At the DFT-HSE06 level, Tl2HgSiSe4 (No. 121) (+3% biaxial strain in the (100) plane) shows a calculated direct band gap of 1.623 eV, an energy difference ΔE with respect to the unstrained lattice of 8.228 meV/atom and a mean in-plane stress (negative in compression) of 1.513 GPa.
According to r2SCANh, CsKCd2SPo2 (No. 8) (+2.4% biaxial strain in the (001) plane) has a calculated direct band gap of 1.867 eV, an energy difference ΔE with respect to the unstrained lattice of 4.003 meV/atom and a mean in-plane stress (negative in compression) of 0.707 GPa.